Simulation summary

Task: estimate the r2SCAN meta-GGA result for LiSm3SnSe3S4 (P6_3).
Answer: G 29 GPa and elastic modulus 74 GPa